compound & method & remark & theoretical E$_g$ including tail states [eV] \\
\hline
amorphous silicon yttrium tantalum oxynitride (Y/(Si+Y+Ta) = 0.1, Ta/(Si+Y+Ta) = 0.05, N/(N+O) = 0.21) & hybrid DFT (HSE06) & a learned potential made the glass & 4.347 \\
amorphous Si52Y42Al6 oxynitride with 12% N & hybrid DFT (HSE06) & a learned potential made the glass & 5.096 \\
a-Si$_{0.85}$Mg$_{0.15}$O$_{1.85}$ & hybrid DFT (HSE06) & a learned potential made the glass & 5.798 \\
a-Si$_{0.87}$Ta$_{0.13}$O$_{2.06}$ & hybrid DFT (HSE06) & a learned potential made the glass & 5.973 \\